{"formula": "amorphous Al2O3 with 7.2×10¹⁴ OH/cm²", "case": "reaction [C3H4F3S]* + MoO2Cl2 → Cl* + [C3H4F3S]MoO2Cl at a full inhibitor layer of CF3C2H4SH (bound by CF3C2H4SH + OH* → C3H4SF3* + H2O; 2.7 per nm²), 1.11 nm² cell, gas at 10 Pa", "xc": "transition-state theory on r²SCAN+rVV10", "remark": "not checked against measurements; no saddle was found; one patch of a glass that a learned potential made; the products lie above the transition state; the slab has a lower form; with estimated vibrations", "decadic logarithm of the reaction probability per incident molecule at 400 °C": 0.0}